First-principles data

- rock-salt MgO with 1 Ca for Mg in 16 formula units, stress-free, space group Im-3m, pseudocubic axes a ≤ b ≤ c, single domain at 0 K and fixed strain: r2SCAN+rVV10 with PBEsol's Born charges and ε∞ (remark: not checked against measurements; r2SCAN+rVV10 misses the rise in permittivity seen in real (Be,Mg)O films) dielectric constant along c between fields of ±1 MV/cm 10.4, ΔP_c at 1 MV/cm 0.83 μC/cm2, c-axis energy storage density (ESD) at 1 MV/cm 0.42 J/cm³
- Ge-doped rutile TiO₂ (1 Ge replacing Ti in 8 formula units), (101) film coherently strained to IrO₂, space group P-1, ideal rutile axes, single domain, T = 0 K, constant strain: r2SCAN+rVV10 with PBEsol's Born charges and ε∞ (remark: this method missed its lab check; undoped rutile TiO2 comes out much too soft) effective out-of-plane k value over ±1 MV/cm 145, through-thickness polarization induced by a 1 MV/cm field 12.76 μC/cm2, out-of-plane energy storage density at 1 MV/cm 6.36 J/cm³